First-principles data

MgZr8 (C2/m)
functional: r2SCAN
density: 5.99 g/cm³
energy above competing phases: 34 meV/atom
cohesive energy: 5.22 eV/atom
states at Fermi level: 0.83 per eV per atom

Ag6Pb3ZnFe2S12 (I-4)
functional: r2SCAN
density: 5.30 g/cm³
energy above competing phases: 98 meV/atom
cohesive energy: 3.32 eV/atom
states at Fermi level: 0.19 per eV per atom

SrAlTaO5 (C2/c)
functional: r2SCAN
density: 5.87 g/cm³
cohesive energy: 6.76 eV/atom

GdCo2Ge2 (I4/mmm)
functional: r2SCAN
density: 8.88 g/cm³
energy above competing phases: 11 meV/atom
cohesive energy: 4.77 eV/atom
states at Fermi level: 0.49 per eV per atom

Sr2Co2Ge2N (C2/m)
functional: r2SCAN
density: 5.72 g/cm³
energy above competing phases: 18 meV/atom
cohesive energy: 4.17 eV/atom
states at Fermi level: 0.50 per eV per atom

C16 Zr2Ni (I4/mcm)
functional: r2SCAN
density: 7.29 g/cm³
energy above competing phases: -1 meV/atom
cohesive energy: 5.65 eV/atom
states at Fermi level: 0.95 per eV per atom
lab value: density = 7.234 g/cm³ (single crystal, 293 K)

rock-salt ScAs (Fm-3m)
functional: r2SCAN+rVV10
density: 4.90 g/cm³
energy above competing phases: -405 meV/atom
cohesive energy: 5.25 eV/atom
states at Fermi level: 0.11 per eV per atom
lab value: cohesive energy = 945 kJ/mol, or 4.9 eV per atom (heats of formation)

Pd4Ga3Ge (R3)
functional: r2SCAN
density: 9.85 g/cm³
energy above competing phases: 16 meV/atom
cohesive energy: 4.18 eV/atom
states at Fermi level: 0.20 per eV per atom

CaMn2Ge2 (I4/mmm)
functional: r2SCAN
density: 5.19 g/cm³
energy above competing phases: -75 meV/atom
cohesive energy: 3.78 eV/atom
states at Fermi level: 0.25 per eV per atom

Mo5B3 (I4/mcm)
functional: r2SCAN
density: 9.05 g/cm³
energy above competing phases: 24 meV/atom
cohesive energy: 6.21 eV/atom
states at Fermi level: 0.48 per eV per atom

Ba2RhPd (P6_3/mmc)
functional: rev-vdW-DF2
density: 5.60 g/cm³
energy above competing phases: 68 meV/atom
states at Fermi level: 0.52 per eV per atom

LuMn6AlGe5 (P-6m2)
functional: r2SCAN
density: 7.61 g/cm³
energy above competing phases: 50 meV/atom
cohesive energy: 3.86 eV/atom
states at Fermi level: 0.44 per eV per atom

Sm3CuGeS7 (P63)
functional: r2SCANh
density: 5.30 g/cm³
energy above competing phases: -49 meV/atom
lab value: density = 5.3768 g/cm³ (hexagonal, calculated from X-ray cell)

Sc4As3Te (Cmmm)
functional: r2SCAN+rVV10
density: 5.15 g/cm³
energy above competing phases: 36 meV/atom
cohesive energy: 5.13 eV/atom
states at Fermi level: 0.26 per eV per atom

double perovskite Ba2YReO6
functional: r2SCAN
density: 7.27 g/cm³
energy above competing phases: -25 meV/atom
cohesive energy: 6.18 eV/atom
states at Fermi level: 0.40 per eV per atom

Ca2CuSi (Amm2)
functional: r2SCAN
density: 2.96 g/cm³
energy above competing phases: 61 meV/atom
cohesive energy: 3.54 eV/atom
states at Fermi level: 0.47 per eV per atom

Ta7Mo (P4/mmm)
functional: r2SCAN+rVV10
density: 16.13 g/cm³
energy above competing phases: 14 meV/atom
cohesive energy: 8.10 eV/atom
states at Fermi level: 1.13 per eV per atom

hexagonal Ge2Sb2Te5 (P-3m1)
functional: rev-vdW-DF2
density: 6.23 g/cm³
energy above competing phases: 23 meV/atom
states at Fermi level: 0.08 per eV per atom
lab value: density = 6.441 g/cm³ (trigonal, X-ray density)

Sc5MgAl4 (P4/mmm)
functional: r2SCAN
density: 2.98 g/cm³
energy above competing phases: 20 meV/atom
cohesive energy: 4.01 eV/atom
states at Fermi level: 0.48 per eV per atom

Sr2CaWO6 (Pmmn)
functional: r2SCAN
density: 5.77 g/cm³
energy above competing phases: 65 meV/atom
cohesive energy: 6.06 eV/atom

α-Ta5Si3 (I4/mcm)
functional: r2SCAN
density: 13.03 g/cm³
energy above competing phases: 52 meV/atom
cohesive energy: 7.30 eV/atom
states at Fermi level: 0.41 per eV per atom
lab value: density = 13.03 g/cm³ (α, B3Cr5 type)

La3B2N4 (Immm)
functional: r2SCAN
density: 6.40 g/cm³
energy above competing phases: -17 meV/atom
cohesive energy: 6.33 eV/atom
states at Fermi level: 0.12 per eV per atom
lab value: density = 6.43 g/cm³ (orthorhombic, single crystal, calculated from X-ray cell, X-ray diffraction)

Sc3SbTe3 (I4132)
functional: r2SCAN
density: 5.23 g/cm³
energy above competing phases: 7 meV/atom
cohesive energy: 4.41 eV/atom

LaY2Ge4 (Immm)
functional: r2SCAN
density: 6.22 g/cm³
energy above competing phases: 23 meV/atom
cohesive energy: 4.83 eV/atom
states at Fermi level: 0.39 per eV per atom